* non-crystalline Al$_{0.54}$Ba$_{0.25}$Si$_{0.16}$Zr$_{0.05}$O$_{1.48}$: r2SCAN+rVV10 (remark: a learned potential made the glass) ε$_∞$ 2.81, ε$_{static}$ 9.41
* non-crystalline Si$_{0.56}$Ge$_{0.23}$Na$_{0.21}$O$_{1.69}$: r2SCAN+rVV10 (remark: a learned potential made the glass) ε$_∞$ 2.30, ε$_{static}$ 5.57
* non-crystalline Hf$_{0.7}$Ba$_{0.3}$O$_{1.7}$: r2SCAN+rVV10 (remark: a learned potential made the glass) ε$_∞$ 3.86, ε$_{static}$ 17.3
* non-crystalline Si$_{0.5}$Al$_{0.36}$Ti$_{0.14}$O$_{1.82}$: r2SCAN+rVV10 (remark: a learned potential made the glass) ε$_∞$ 2.66, ε$_{static}$ 6.32
* amorphous Zr50Bi40Ti10 oxide: r2SCAN+rVV10 (remark: a learned potential made the glass) ε$_∞$ 5.07, ε$_{static}$ 31.6
* non-crystalline Ta$_{0.53}$Si$_{0.21}$Al$_{0.13}$Ti$_{0.13}$O$_{2.2}$: r2SCAN+rVV10 (remark: a learned potential made the glass) ε$_∞$ 3.67, ε$_{static}$ 12.3
* non-crystalline silicon boron strontium oxynitride (Si$_{0.53}$B$_{0.25}$Sr$_{0.22}$O$_{0.793}$N$_{0.574}$): r2SCAN+rVV10 (remark: a learned potential made the glass) ε$_∞$ 2.98, ε$_{static}$ 7.79
* non-crystalline Ta$_{0.63}$Al$_{0.24}$La$_{0.13}$O$_{2.13}$: r2SCAN+rVV10 (remark: a learned potential made the glass) ε$_∞$ 3.81, ε$_{static}$ 17.1